{"formula": "Y₃Ru₂Ge₃", "sg": "Cmcm, no. 63", "xc": "r²SCAN+rVV10", "magnetic moment per atom [Bohr magnetons per atom]": 0.00}
{"formula": "ScPtSi", "sg": "Pnma", "xc": "GGA-PBE", "magnetic moment per atom [Bohr magnetons per atom]": 0.00}